First-principles data

Calculations on a F atom occupying a Te lattice site (F_Te) in cubic CdTe (charge -1, atom: Te with 4 Cd at 2.81 to 2.99 Å, 4.6 Å from the defect) with r2SCAN yield a Te Bader charge q (ground state) of -0.61 e and a change in Te Bader charge relative to the perfect crystal of -0.01 e.